Task: estimate the HSE06 with charge correction, with the valence edge from PBE+U shifted to HSE06 result for Ga19In17N36:Ba (10 nm thick).
Answer: trap energy measured from the top of the valence band 1.075 eV

Q: What does VASP (PBE+U) give for Ca-doped GaN?
A: The trap energy measured from the top of the valence band is 0.6873 eV, the classical barrier for hole capture is 0.0365 eV, the log10 hole capture coefficient is -5.40 cm³/s and the radiative C_n is 0.171 10⁻¹³ cm³/s.

Q: What does VASP (PBE) give for Sr in 20 nm of Ga17In19N36?
A: The trap energy measured from the top of the valence band is 0.4096 eV and the log10 of the Shockley–Read–Hall lifetime is -4.28 s.

Q: What does VASP (PBE+U) give for Ga20In16N36:Ba (10 nm thick)?
A: The trap energy measured from the top of the valence band is 1.021 eV, the log10 of the Shockley–Read–Hall lifetime is -9.36 s and the internal quantum efficiency under 1000 A/cm² injection is 1.12 %.